| Crystal | System | Functional | Remark | ⁷¹Ga C_Q [MHz] | EFG asymmetry parameter η |
|---|---|---|---|---|---|
| a-InGaZnO4 model prepared by cooling at 270 K/ps | Ga atom (bonded to 4 O; 3.26 Å from the defect) at an O vacancy (charge +2; the missing O was bonded to 1 In and 3 Zn; nearest metals Zn at 1.9 Å, Zn at 2.1 Å, In at 2.6 Å, Zn at 2.9 Å and Ga at 3.3 Å) | r2SCAN | such values missed their lab check; a learned potential made the glass; includes a lasting rearrangement of the glass; the sign means little, as η is near 1 | -15.7 | 0.98 |